Computed values

Task: estimate the LAK result for GaAl3As2Bi2 in P3m1.
Answer: near-Fermi-level density of states (DOS, window half-width ≈ 0.2 eV) 0.035 states/eV per atom